DFT-r2SCAN gives the (331) surface of La2Pt2O7 (Fd-3m) (remark: may be polar) a surface energy σ of 1.33 J m-2. DFT-r2SCAN gives the Ge2 Mn2 Sm1 (0 0 1) surface (I4/mmm) a surface energy σ of 1.35 J m-2. r2SCAN+rVV10 predicts that the Ag2 Hg1 S4 Sn1 (1 1 0) surface (Pmn21) (remark: perhaps lowered by a distortion) has a surface energy σ of 0.31 J m-2. DFT-PBEsol gives the Al4 Nb2 Sc1 (1 0 3) surface (I4/mmm) a surface energy σ of 2.07 J m-2. DFT-r2SCAN predicts that the (1 1 0) facet of copper zinc silicon sulfide (Cu2ZnSiS4) (Pmn21) has a surface energy σ of 0.34 J m-2. DFT-r2SCAN predicts that the Cu4 Li1 Zr1 (1 0 0) surface (F-43m) has a surface energy σ of 1.49 J m-2. DFT-r2SCAN predicts that the Cd1 In8 P8 S8 Zn7 (-4 1 2) surface (P1) has a surface energy σ of 0.58 J m-2. DFT-r2SCAN predicts that the (110) surface of CaYAl4 (F-43m) has a surface energy σ of 1.18 J m-2. DFT-r2SCAN gives the (10-10) surface of Hf9Mo4B (P63/mmc) a surface energy σ of 2.29 J m-2. DFT-r2SCAN gives the Ga1 Lu1 O3 (20-21) surface (P63/mmc) (remark: may be polar) a surface energy σ of 1.30 J m-2. DFT-r2SCAN gives the Co1 Mg4 Sc2 (1 0 7) surface (I4/mmm) a surface energy σ of 1.01 J m-2. DFT-r2SCAN predicts that the Li1 Rh2 Sb1 (3 3 1) surface (Fm-3m) has a surface energy σ of 1.30 J m-2. DFT-r2SCAN gives the Al1 Ga15 Se32 Te8 (3 1 0) surface (I-4) a surface energy σ of 0.28 J m-2. DFT-r2SCAN predicts that the Ga1 La1 Ni3 Pd1 (1 1 1) surface (P2/m) (non-spin-polarized) has a surface energy σ of 1.62 J m-2. DFT-r2SCAN gives the Ca3 F40 Hg1 Ti8 (1 1 1) surface (Cm) a surface energy σ of 0.20 J m-2. DFT-r2SCAN predicts that the ordered ZnSe0.75S0.25 (1 1 0) surface (I-42m) has a surface energy σ of 0.45 J m-2. r2SCAN+rVV10 predicts that the Ag2 Hg1 S1 Se3 Sn1 (0 0 1) surface (Cm) (remark: may be polar) has a surface energy σ of 0.85 J m-2. r2SCAN+rVV10 gives the (10-2) surface of KTlS (P21/m) a surface energy σ of 0.32 J m-2. DFT-r2SCAN predicts that the Au1 Ga1 Li2 (1 1 1) surface (F-43m) has a surface energy σ of 0.73 J m-2. DFT-r2SCAN gives the Ga1 In15 O40 Pb8 (1 0 0) surface (Cm) a surface energy σ of 0.95 J m-2. DFT-r2SCAN predicts that the C1 S1 Y2 (10-14) surface (R-3m) has a surface energy σ of 0.90 J m-2. r2SCAN+rVV10 predicts that the Hg1 Rb1 Sb1 Se3 (1 1 0) surface (P21/c) has a surface energy σ of 0.35 J m-2. DFT-r2SCAN predicts that the cubic Laves phase GdNi2 (1 0 0) surface has a surface energy σ of 1.51 J m-2. r2SCAN+rVV10 predicts that the (01-14) surface of Zn3SeS2 (P3m1) has a surface energy σ of 0.63 J m-2.